We ran HSE06 on r2SCAN geometries on a Zn atom (bonded to 4 O; 2.84 Å from the defect) at interstitial H (charge -1; as H on metal; nearest metals Zn at 1.7 Å, Zn at 1.7 Å, Zn at 2.6 Å, Zn at 2.8 Å and Zn at 3.3 Å) in InGaZnO4 in the amorphous phase (remark: such values missed their lab check; a learned potential made the glass; usually not the lowest form at this charge; includes a lasting rearrangement of the glass) and found that its ⁶⁷Zn C_Q is 24.4 MHz.